| Compound | Space group | System | Theory | Remark | Result |
|---|---|---|---|---|---|
| cleavage of the GeH–F bond in gas-phase GeHF | - | - | PBE0-D3(BJ)//ωB97X-D3(BJ) | not checked against measurements | D_0 5.15 eV |
| C2H5(ads) → CH3(ads) + CH2(ads) on Mo5Si3(110) with Si termination | - | - | RPBE//rev-vdW-DF2 | not checked against measurements | ΔE_rxn (species adsorbed separately) 0.18 eV |
| elementary step TiCl2* + H* ⟶ TiCl* + HCl* on Al-terminated γ-phase TiAl(110) | - | - | r2SCAN+rVV10//rev-vdW-DF2 | this method puts whole depositions too far uphill; the energy of spin polarization is rev-vdW-DF2's; the slab's lower magnetic state isn't used | ΔE_rxn (species adsorbed separately) 2.65 eV |
| Rh | Fm-3m | free-standing 1.14 nm thick (100) film, 6 atomic layers, with 6.9 H atoms/nm² adsorbed in an ordered layer on the top face | RPBE on rescaled r2SCAN geometries | - | density of states at the Fermi energy per conductor atom 1.43 states/(eV atom) |
| cubic diamond (C) | - | substitutional Te atom (Te_C), charge +2, no free-carrier scattering, 1e20 defects/cm³, 300 K, relaxation-time approximation | HSE06 (partly with r2SCAN force constants) + T-matrix and Boltzmann transport | the same calculation in r2SCAN missed its lab check on dopants that give free carriers; from a small supercell, whose images affect the defect strongly | upper cutoff frequency for 50% of the cumulative phonon thermal conductivity 13 THz; phonon mean free path Λ corresponding to a normalized cumulative thermal conductivity of 50% 120 nm |
| Al(CH3)3* + RhCl(CO)2* → Al(CH3)3Cl* + Rh(CO)2* step on the (110) surface of RhAl with mixed Al/Rh termination | - | - | harmonic transition-state theory on RPBE//rev-vdW-DF2 | - | log10 of the forward rate constant in site⁻¹ s⁻¹ at 200 °C and unit coverages 8.6; log10 of the forward rate constant in site⁻¹ s⁻¹ at 300 °C and unit coverages 9.4; log10 of the forward rate constant in site⁻¹ s⁻¹ at 400 °C and unit coverages 9.9 |
| reaction Ru(CH3NC(CH3)NCH2)(Me-amd)* → Ru(Me-amd)* + CH3NC(CH3)NCH2* on Ru(0001) | - | Me-amd: N,N'-dimethylacetamidinate | rev-vdW-DF2 | this method missed its lab check | intrinsic activation energy of the surface step, from the adsorbed reactant 0.96 eV |
| 4H-SiC | P63mc | Be on Si's site next to interstitial O, 4H polytype, charge -2, Cs symmetry, local vibrational mode: the highest of 5, mainly a stretch of C-O | RPBE at r2SCAN's lattice | - | harmonic frequency ω 1156 cm-1 |
| isolated Li⁰–Na⁰ atom pair | - | lowest electronic state found, spin-unrestricted | scalar-relativistic r2SCAN | - | mean-square total spin ⟨S²⟩ at a distance of 0.6 Å 0.00; mean-square total spin ⟨S²⟩ at a distance of 0.7 Å 0.00; mean-square total spin ⟨S²⟩ at a distance of 0.8 Å 0.00; mean-square total spin ⟨S²⟩ at a distance of 0.9 Å 0.00; mean-square total spin ⟨S²⟩ at a distance of 1 Å 0.00; mean-square total spin ⟨S²⟩ at a distance of 1.1 Å 0.00 |
| amorphous In-Ga-Zn oxide (In:Ga:Zn = 2:1:2) | - | O atom (neighbours Ga at 1.80 Å (which has 4 O), Zn at 1.91 Å (4 O), Zn at 1.94 Å (4 O); 3.54 Å from the defect) at an O vacancy (charge +2; the missing O was bonded to 1 In and 3 Zn; nearest metals Zn at 1.8 Å, Zn at 2.7 Å, In at 3.1 Å, Zn at 3.5 Å and Ga at 3.6 Å), 1 eV broadening, energy scale calibrated to ZnO's measured peak | r2SCAN with a full core hole | not checked against measurements; a learned potential made the glass; includes a lasting rearrangement of the glass | absolute height of the 1st of 2 peaks in the oxygen K-edge absorption spectrum 1.03 Mb; peak absorption cross section at the oxygen K edge (2nd peak out of 2) 0.61 Mb |
| Br/Si(001)-(2×1), Br-covered everywhere but the reaction site | - | reaction PH3(g) → PH2* + H* (dissociative adsorption) at the two atoms of one dimer (bare Si and bare Si), 2.36 nm² cell | r2SCAN+rVV10 | - | length of the newly formed P-Si bond in the product 2.27 Å; length of the newly formed H-Si bond in the product 1.49 Å |
| Si(CH3)3(OC(CH3)(CHC(CH3)(O)))* on Cu(111) | - | - | rev-vdW-DF2 | - | zero-point energy change on adsorption (ΔZPE) 0.02 eV; Bader net charge Q_ads -0.04 e; work function change upon adsorption at one adsorbate per 1.41 nm² -1.19 eV; highest harmonic wavenumber of the adsorbate 3068 cm-1 |
| amorphous HfO2 with 6.7 OH per nm² | - | reaction C4H9S* + H2O → BuSH + OH* at a full inhibitor layer of butanethiol (bound by BuSH + OH* → C4H9S* + H2O; 3.3 per nm²), 1.19 nm² cell | HSE06-D3(BJ)//r2SCAN+rVV10 | r2SCAN+rVV10 missed its lab check on layers' densities and losses; from a constrained structure, not a true saddle; one patch of a glass that a learned potential made | reaction barrier from the adsorbed state 0.89 eV; TS energy relative to separated reactants 0.34 eV |
| bare C54-TiSi2(001) | - | MoCl5 adsorbed on a full inhibitor layer of butylphosphonic acid (bound by BuPO3H2 → PC4H10O3* + H*; 3.8 per nm²), less one molecule per cell,, 1.57 nm² cell | transition-state theory on optB88-vdW//r2SCAN+rVV10 | not checked against measurements; the adsorbed precursor is ionized, so this holds only at about one per cell; the slab has a lower form; with estimated vibrations | Arrhenius desorption activation energy of the intact molecule at 400 °C 1.92 eV; lg(k_des/s⁻¹), molecular desorption, T = 250 °C -1.7; lg(k_des/s⁻¹), molecular desorption, T = 400 °C 2.5; lg(k_des/s⁻¹), molecular desorption, T = 550 °C 5.1 |
| SiH2I/Mo(321) | - | - | r2SCAN+rVV10//rev-vdW-DF2 | the same calculation in rev-vdW-DF2 missed its lab check; some starts fell apart, so it may be short-lived | E_form (ref. SiH4(g), HI(g), H2(g)) -3.07 eV |
| Hf0.5Zr0.5O2 in the tetragonal P42/nmc structure with In replacing 18.8% of the cations, charge-balanced by vacancies on 4.69% of the O sites | - | stress-free, one quasi-random Hf13Zr13In6O61 cell | GGA-PBEsol | the same calculation in r2SCAN+rVV10 missed its lab check; the tetragonal cell is distorted, and is tetragonal only on average; nearer to cubic than to tetragonal | mean strain-clamped static permittivity, electronic plus ionic 29.7; ε_min^S (static, smallest principal value) 25.1; second-largest principal static permittivity at constant strain 31.4; largest principal static relative permittivity ε^S 32.6 |
| SiI3N(C(CH3)(NCH(CH3)2))(CH(CH3)2) adsorbate on CoSi2(111) with silicon termination | - | - | optB88-vdW//rev-vdW-DF2 | the same calculation in rev-vdW-DF2 missed its lab check; a lower, chelated state may have been missed | binding energy to the surface (negative if bound) -0.62 eV; ΔE_form against gas-phase CH4, NH3, SiH4, HI and H2 3.29 eV |
| gas-phase dissociative ionization e⁻ + GaMe(NMe2)2 → GaMe(NMe2)⁺ + NMe2 + 2 e⁻ | - | - | ωB97M-V//ωB97X-D3(BJ) | not checked against measurements | thermodynamic threshold energy at 0 K 9.27 eV |
| gaseous Al(O2CH) | - | name: (formato)aluminium | ωB97M-V//ωB97X-D3(BJ) | - | energy change on structural relaxation of the cation after vertical ionization -0.32 eV |
| CHCHCHC_ads → CHCHCC_ads + H_ads on aluminum-terminated Al3Ti(110) | - | - | harmonic transition-state theory on optB88-vdW//rev-vdW-DF2 | the same calculation in rev-vdW-DF2 missed its lab check on barriers | 200 °C forward rate constant, log10(k/s⁻¹) 3.9; 300 °C forward rate constant, log10(k/s⁻¹) 5.5; 400 °C forward rate constant, log10(k/s⁻¹) 6.7; common logarithm of the rate constant of the back reaction in s⁻¹ per site, at 300 °C and unit coverages 10.1 |
| post-reaction complex of the silylation Al(CH3)2Cl + Si2H6 → Al(SiH3)(CH3)2 + SiH3Cl in the gas phase | - | singlet | ωB97X-D3(BJ) | - | Si–Cl distance (bond formed in the reaction) 2.09 Å; Si-Cl MBO (bond formed on reaction) 0.99 |
| amorphous In-Ga-Zn oxide (In:Ga:Zn = 1:1:2) | - | In atom (bonded to 6 O; 3.74 Å from the defect) at an O vacancy (charge +2; the missing O was bonded to 1 In, 1 Ga and 2 Zn; nearest metals Zn at 1.7 Å, In at 2.3 Å, Ga at 2.5 Å, Zn at 3.1 Å and Zn at 3.3 Å) | r²SCAN | not checked against measurements; a learned potential made the glass; includes a lasting rearrangement of the glass; without the cell's charged background, about 0.2 eV higher per unit of positive charge; with the core hole its sign may differ | In 1s XPS binding energy shift (initial-state approximation) referenced to the mean of all In sites in the defect-free film 0.20 eV; initial-state contribution to the In 1s binding energy shift, referenced to the same atom with no defect present 0.37 eV |
| SiMe3Cl adsorbed on amorphous Al2O3 with 7.2 OH per nm² | - | coverage 0.90 per nm², reacted: split into SiC3H9 (on O) and Cl (unbound), 1 Si-Cl bond opened | r2SCAN+rVV10 | not checked against measurements; one small patch, and a learned potential made the glass; the surface is metastable, as it has a lower form; other products may be lower | reaction energy for chemisorption from the gas, with reaction at the surface (negative = exothermic) -1.61 eV |
| AlN | - | Al-site K (K_Al) | HSE | the host's gap may be too narrow | (1-/2-) defect level above the top of the valence band 2.11 eV; (1-/2-) defect level below the bottom of the conduction band 3.49 eV |